[r2SCAN] ordered Hf2BiSb0.5P0.5 in P-3m1: nearest neighbours (Hf–P) = 2.60 Å, nearest neighbours (Hf–Sb) = 2.83 Å, nearest neighbours (Hf–Bi) = 2.97 Å
[r2SCAN] Y3IrO7 in Cmcm: electrons per atom (filled shells, Y 4d) = 1.1, band centre from the valence band top (filled shells, Y 4d) = -3.37 eV, electrons per atom (filled shells, Ir 5d) = 6.3, band centre from the valence band top (filled shells, Ir 5d) = -4.26 eV, electrons per atom (filled shells, O 2p) = 4.9, band centre from the valence band top (filled shells, O 2p) = -3.09 eV